First-principles data

We ran GGA-PBEsol on orthorhombic In₂HfO₅ (Cmcm) and found that its conduction-band effective mass is 0.32 m₀.
When an isolated sheet of monoclinic ZrSnS₄ (C2/c) (1 monolayer) is calculated with HSE06+D3, the conduction-band effective mass is 0.49 m₀.
When rhombohedral ZrTiPt₂Si₂ (R3m) is calculated with GGA-PBEsol, the conduction-band effective mass is 0.44 m₀.
We ran GGA-PBEsol on tetragonal Rb₂TeBr₄I₂ (I4/m) and found that its conduction-band effective mass is 0.45 m₀.
We ran SOGGA on tetragonal NaAgGa₂Se₄ (I4̄) and found that its conduction-band effective mass is 0.12 m₀.
When BaMo2F8 (Immm) is calculated with r2SCAN+D3(BJ) (remark: not the ground state), the conduction-band effective mass is 0.82 m₀.
When orthorhombic La₄PdPtN₄ (Cmmm) is calculated with LAK (remark: doubtful: the gap is so narrow that the bands may be inverted), the conduction-band effective mass is 0.21 m₀.
We ran PBEsol+SOC on orthorhombic In₃GaSc₂P₆ (C222) and found that its conduction-band effective mass is 0.39 m₀.
We ran optB88-vdW on trigonal CsYCdBr₆ (P312) and found that its conduction-band effective mass is 0.61 m₀.
When monoclinic ordered Hf₀.₈Zr₀.₂Se₂ (C2/m) is calculated with LDA (remark: doubtful: the gap is so narrow that the bands may be inverted), the conduction-band effective mass is 0.42 m₀.
When orthorhombic CaSn₂S₅ (Pmmn) is calculated with N12, the conduction-band effective mass is 0.34 m₀.
When CdZn4S2Se3 (R3m) is calculated with r2SCAN+SOC, the conduction-band effective mass is 0.14 m₀.
We ran SOGGA on orthorhombic ordered Ba₀.₇₅Sr₀.₂₅O₂ (Immm) and found that its conduction-band effective mass is 0.60 m₀.
We ran r²SCAN on monoclinic Rb₂VF₂Cl₄ (C2/m) (remark: doubtful) and found that its conduction-band effective mass is 8.32 m₀.
We ran HISS on a sheet of Sn3ZnO4 (Amm2) (2 layers) and found that its conduction-band effective mass is 0.64 m₀.
We ran r²SCAN on triclinic LiCdInTeSe₂ (P1) and found that its conduction-band effective mass is 0.17 m₀.
We ran GGA-PBEsol on monoclinic In₃P₂As (Cc) (remark: doubtful: the gap is so narrow that the bands may be inverted) and found that its conduction-band effective mass is 0.02 m₀.
We ran r²SCAN on CaTl2I4 (C2/m) and found that its conduction-band effective mass is 0.47 m₀.
When monoclinic Cu₄Mg₂TiSnS₂Te₆ (Cm) is calculated with GGA-PBEsol, the conduction-band effective mass is 0.22 m₀.
We ran GGA-PBEsol on monoclinic Zr₄Pd₄SnGeSi₂ (Pm) and found that its conduction-band effective mass is 0.63 m₀.
We ran LDA on monoclinic Cd₄ZnHgS₆ (Cm) and found that its conduction-band effective mass is 0.09 m₀.
We ran r²SCAN on orthorhombic ordered Mg₀.₅Cd₀.₅O (Pmmn) and found that its conduction-band effective mass is 0.26 m₀.
When orthorhombic Be₂CdSe₃ (Fdd2) is calculated with HLE17, the conduction-band effective mass is 0.25 m₀.
When an isolated sheet of rhombohedral PbAt₂ (R3̄m) (1 monolayer) is calculated with HSE, the conduction-band effective mass is 0.20 m₀.
We ran PBEsol+D3 on monoclinic AgGaSeS (Pc) and found that its conduction-band effective mass is 0.09 m₀.
When Ca2V2O7 (C2/m) is calculated with MS1, the conduction-band effective mass is 2.03 m₀.
When tetragonal Zn₄P₂BrCl (I4̄) is calculated with HSE, the conduction-band effective mass is 0.20 m₀.
When orthorhombic Cu₄Mg₂SiGeSe₄S₄ (Amm2) is calculated with GGA-PBEsol, the conduction-band effective mass is 0.16 m₀.
When triclinic Au₄SiGeO₆ (P1) is calculated with r²SCAN (remark: doubtful: two programs disagree under PBEsol), the conduction-band effective mass is 0.68 m₀.
When an isolated sheet of monoclinic ordered MoS₀.₆Se₁.₄ (Cm) (layer count 2) is calculated with LDA, the conduction-band effective mass is 0.51 m₀.
When an isolated sheet of orthorhombic AuGaTe₂ (Ibam) (1 monolayer) is calculated with PBEsol+D3, the conduction-band effective mass is 0.22 m₀.
We ran N12 on rhombohedral Na₄Lu₄SeS₇ (R3m) and found that its conduction-band effective mass is 0.54 m₀.